First-principles data

an antiparallel bilayer of H-WTe2 on PtS2 in AbC BaB stacking, sites lettered from the bottom, anions in capitals, strained to a common lattice | optB86b-vdW (remark: not checked against measurements; sensitive to the choice of valence shells) | energy relative to AbC AcA stacking 24.12 meV per unit cell | vdW gap d_vdW (atomic plane to atomic plane) 3.169 Å